First-principles data

the reaction Ru(PhEt)* → Ru(cyclo[C(CHCH3)CHCHCHCHCH])* + H* on Ru(0001) (PhEt: ethylbenzene) was studied in rev-vdW-DF2 (remark: this method missed its lab check), where its activation barrier from the adsorbed reactant equals 0.78 eV.

Within rev-vdW-DF2, Rh(CH3)(CO)2(ads) → Rh(CO)2(ads) + CH3(ads) on Rh(211) (remark: this method missed its lab check) is found to have an activation barrier from the adsorbed reactant of 0.04 eV.

cyclo[CCCH(O)CHCH]* → CHCHCCCHO* on Mo(321) was studied in rev-vdW-DF2 (remark: this method missed its lab check), where its activation barrier from the adsorbed reactant equals 0.40 eV.

Within optB88-vdW//rev-vdW-DF2, the reaction CCO* → CO* + C* on Ir(111) (remark: the same calculation in rev-vdW-DF2 missed its lab check) is found to have an activation barrier from the adsorbed reactant of 0.54 eV.